First-principles data

| Crystal | Case | Theory | Remark | Result |
|---|---|---|---|---|
| a-Ga-Zn-O (cation ratio Ga:Zn = 5:1) | O atom (bonded to 3 Ga at 1.86 to 1.97 Å), pristine, quenched model 3 | r2SCAN with semicore states | such values missed their lab check; a learned potential made the glass | ¹⁷O quadrupolar coupling constant C_Q 5.24 MHz |
| a-In-Ga-O (cation ratio In:Ga = 3:1) | O atom (bonded to 2 In and 1 Ga at 1.82 to 2.23 Å), pristine, quenched model 8 | LAK on r2SCAN geometries | such values missed their lab check; a learned potential made the glass | ¹⁷O quadrupolar coupling constant C_Q 4.92 MHz |
| a-In-Ga-O (cation ratio In:Ga = 1:1) | O atom (bonded to 1 In and 2 Ga at 1.82 to 2.11 Å) (the lower in coupling of 2 such), pristine, quenched model 7 | r2SCAN with semicore states | such values missed their lab check; a learned potential made the glass | ¹⁷O quadrupolar coupling constant C_Q 5.06 MHz |
| a-Ga-Zn-O (cation ratio Ga:Zn = 1:5) | O atom (bonded to 1 Ga and 2 Zn; 3.69 Å from the defect) at an O vacancy (charge 0; the missing O was bonded to 1 Ga and 3 Zn; nearest metals Ga at 1.6 Å, Zn at 1.7 Å, Zn at 2.6 Å, Zn at 2.8 Å and Ga at 3.2 Å) | HSE06 on r2SCAN geometries | such values missed their lab check; a learned potential made the glass | ¹⁷O quadrupolar coupling constant C_Q 3.87 MHz |
| amorphous mixed oxide of indium, gallium and zinc in the atomic proportions 10:1:1 | O atom (bonded to 4 In; to 3 In without the defect; 2.79 Å from the defect) at an O vacancy holding two H (charge 0; as two H on metals; the missing O was bonded to 2 Ga and 1 Zn; nearest metals Ga at 1.6 Å, Ga at 2.1 Å, Zn at 2.1 Å, Ga at 3.2 Å and In at 3.5 Å) | HSE06 on r2SCAN geometries | such values missed their lab check; a learned potential made the glass; includes a lasting rearrangement of the glass | ¹⁷O quadrupolar coupling constant C_Q 2.56 MHz |
| a-In-Ga-O (cation ratio In:Ga = 1:5) | O atom (bonded to 3 Ga at 1.82 to 1.90 Å) (the lower in coupling of 2 such), pristine, quenched model 4 | LAK on r2SCAN geometries | such values missed their lab check; a learned potential made the glass | ¹⁷O quadrupolar coupling constant C_Q 3.53 MHz |
| amorphous mixed oxide of indium, gallium and zinc in the atomic proportions 3:1:1 | O atom (bonded to 3 In at 2.05 to 2.09 Å), pristine, quenched model 5 | LAK on r2SCAN geometries | such values missed their lab check; a learned potential made the glass | ¹⁷O quadrupolar coupling constant C_Q 4.38 MHz |
| amorphous mixed oxide of indium, gallium and zinc in the atomic proportions 2:3:1 | O atom (bonded to 1 In and 2 Ga; 3.97 Å from the defect) at interstitial H (charge +1; as a hydroxyl; nearest metals Ga at 2.5 Å, Zn at 2.6 Å, Zn at 2.8 Å, In at 2.9 Å and In at 2.9 Å) | r2SCAN | such values missed their lab check; a learned potential made the glass | ¹⁷O quadrupolar coupling constant C_Q 4.98 MHz; quadrupolar asymmetry parameter ηQ 0.38 |